Simulation summary

[r2SCAN+rVV10] monoclinic GeO (C2/m), NSP calculation: mass density = 4.64 g cm⁻³, cohesive energy per atom = 4.66 eV per atom
[r²SCAN] tetragonal NaO3Ta (P4/mbm): net magnetization = 0.00 μ_B/atom
[G0W0@HSE06 with spin-orbit coupling] hexagonal Cd3SSb2 (P-6m2), start: HSE06: G₀W₀ margin of the topological class = 0.49 eV
[r2SCAN+DMFT at 600 K, paramagnetic] Sr8Co3MnGa4As4O12 (P-42m), double counting: following, bands: r2scan, kelvin: 600 (remark: with its metals' d counts shifted unequally): DMFT mass enhancement 1/Z = 1.37, γ per formula unit (DMFT) = 22.0 mJ/(mol K²)